Simulation summary

[PBEsol] Pt4BiSb3Se4 (space group Cm, #8): ΔE_mix vs. Pmn21 PtSbSe and Pmn21 PtBiSe = -2.193 meV/atom